zinc-blende aluminium antimonide; DFT (r2SCAN); shear modulus (VRH average) 32.65 GPa; E_VRH 82.06 GPa; elastic modulus C11 86.64 GPa; elastic modulus C12 40.99 GPa; elastic modulus C44 41.50 GPa; vs lab value: shear modulus = 32.5 GPa (isotropic average), Young's modulus = 79.4 GPa (zincblende, isotropic polycrystal average), C11 = 89.4 GPa (300 K), C12 = 44.3 GPa (cubic ZnS structure), C44 = 41.55 GPa (sphalerite, 300 K, ultrasonic wave propagation)